Within r2SCAN+U, LiMgFeF6 (space group P312) is found to have a net moment of 0.0 μB/atom.